First-principles data

1. Zn-substituted (112)[1-10] STGB (Mo site) of C11b MoSi2, 1.22 solute atoms per nm²: RPBE (remark: not checked against measurements) segregation energy from the same sort of site in bulk MoSi2 (negative if bound) at the most stable site -0.84 eV